Calculated properties

Ta3V3B4 (space group P2/m) | r2SCAN | ΔE_f: -0.70 eV/atom